| Formula | Space group | Theory | Bulk modulus in HSE06 [GPa] | Shear modulus in HSE06 [GPa] | Young's modulus in HSE06 [GPa] |
|---|---|---|---|---|---|
| tetragonal ZnGa2GeN4 | I-42m | DFT-HSE06 | 194 | 110 | 277 |
| monoclinic GaAl2N3 | Cm | DFT-HSE06 | 208 | 125 | 313 |
| triclinic Na4Ni5O10 | P-1 | DFT-HSE06 | 123 | 72 | 180 |
| RbNa3Li12Ge4O16 | I4/m | DFT-HSE06 | 71 | 36 | 91 |
| orthorhombic SrTeO4 | Pbcn | DFT-HSE06 | 83 | 36 | 95 |